{"formula": "as-grown Si:Ga (Ga concentration 10^20.45 cm⁻³, growth at 1200 °C)", "xc": "VASP (PBEsol with hybrid band edges)", "log10 of the hole concentration in cm⁻³": 20.44, "acceptor level measured from the valence-band edge [eV]": 0.0431, "log10 of the solubility limit in cm⁻³": 20.04, "dopant supersaturation [eV]": 0.251}
{"formula": "sodium-doped SnSe with a dopant concentration of 10^19.65 cm⁻³, grown at 700 °C and anion share 1", "xc": "HSE (33% exact exchange) defect energies in mass action", "log10 of the hole concentration in cm⁻³": 19.95, "log10(compensating charge concentration [cm^-3])": 16.67, "dopant supersaturation [eV]": -0.127}
{"formula": "zinc-doped GaSe with a dopant concentration of 10^19 cm⁻³, grown at 900 °C and anion share 1", "xc": "VASP (PBEsol with hybrid band edges)", "log10 of the hole concentration in cm⁻³": 16.39, "log10(compensating charge concentration [cm^-3])": 18.24, "dopant supersaturation [eV]": 0.349}
{"formula": "niobium-doped WS2 with a dopant concentration of 10^20.7 cm⁻³, grown at 900 °C and anion share 0.6", "xc": "VASP (PBEsol with hybrid band edges)", "log10 of the hole concentration in cm⁻³": 20.70, "dopant supersaturation [eV]": 0.332}
{"formula": "WSe2 doped to 10^20.65 cm⁻³ with tantalum, grown at 1100 °C in 10^−3 bar of hydrogen with the anion chemical potential a fraction 0.65 of the way from the anion-poor to the anion-rich limit, and subsequently annealed at 775 °C", "xc": "VASP (PBEsol with hybrid band edges)", "log10 of the hole concentration in cm⁻³": 20.65, "acceptor level measured from the valence-band edge [eV]": 0.158, "log10 of the solubility limit in cm⁻³": 20.84, "dopant supersaturation [eV]": -0.125}
{"formula": "magnesium-doped Ge–10% Si alloy grown at 650 °C with a dopant concentration of 10^20.4 cm⁻³", "xc": "Our DFT code (r2SCAN)", "log10 of the hole concentration in cm⁻³": 18.96, "acceptor level measured from the valence-band edge [eV]": 0.0157, "log10 of the solubility limit in cm⁻³": 13.60, "dopant supersaturation [eV]": 1.04}
{"formula": "aluminum-doped 4H-SiC with a doping concentration of 10^20.5 cm⁻³, grown at 2200 °C, an anion share of 1 and a hydrogen pressure of 10^−0.5 bar", "xc": "HSE06 defect energies in mass action", "remark": "hydrogen from H2 or its compound with the anion, whichever gives it the lower chemical potential", "log10 of the hole concentration in cm⁻³": 19.75, "dopant supersaturation [eV]": 0.206}
{"formula": "sodium-doped SnS with a dopant concentration of 10^18.8 cm⁻³, grown at 400 °C and anion share 0.9", "xc": "VASP (PBEsol with hybrid band edges)", "log10 of the hole concentration in cm⁻³": 18.91, "acceptor level measured from the valence-band edge [eV]": 0.00140, "dopant supersaturation [eV]": -0.328}